compound; case; functional; remark; pre-modification mean ICOHP of the back bonds to P that survive, at surface In that becomes bonded to 1 added Br [eV]; avg. ICOHP (In–P back bonds, intact), after modification, surface In bound to 1 added Br [eV]
initially bare InP(110), after adsorbing 4.1 HBr per nm²; 1.47 nm² cell; r2SCAN+rVV10; from a provisional projection; -4.89; -4.40